[DFT-r2SCAN] amorphous In-Ga-Zn-O (In:Ga:Zn = 2:1:1), interstitial H (charge -1; with two electrons trapped on metals) (remark: not checked against measurements; a learned potential made the glass; with the core hole its sign may differ; most sites may ionize in a larger cell; some sites aren't minima in HSE06; most sites include a lasting rearrangement of the glass; most sites are probably less stable than at charge +1): 1σ dispersion of the initial-state O 1s binding energy shift among 33 sites, averaged per site over O within 4 Å of the defect excluding hydroxyls, relative to the same atoms without the defect = 0.12 eV
[DFT-r2SCAN] In-Ga-O in the amorphous phase (In:Ga at. ratio 1:5), interstitial H (charge +1) (remark: not checked against measurements; a learned potential made the glass; with the core hole its sign may differ; some sites include a lasting rearrangement of the glass): 1σ dispersion of the initial-state O 1s binding energy shift among 32 sites, averaged per site over O within 4 Å of the defect excluding hydroxyls, relative to the same atoms without the defect = 0.08 eV
[DFT-r2SCAN] amorphous In-Ga-Zn oxide (In:Ga:Zn = 1:3:2), interstitial H (charge +1) (remark: not checked against measurements; a learned potential made the glass; with the core hole its sign may differ; some sites include a lasting rearrangement of the glass): 1σ dispersion of the initial-state O 1s binding energy shift among 35 sites, averaged per site over O within 4 Å of the defect excluding hydroxyls, relative to the same atoms without the defect = 0.07 eV
[DFT-r2SCAN] amorphous In-Ga-Zn-O (In:Ga:Zn = 2:1:2), interstitial H (charge -1) (remark: not checked against measurements; a learned potential made the glass; with the core hole its sign may differ; some sites aren't minima in HSE06; some sites include a lasting rearrangement of the glass; most sites probably have a lower form): 1σ of the initial-state O 1s ΔBE across 28 sites (mean over O within 4 Å of the defect, vs. the same atoms without the defect) = 0.09 eV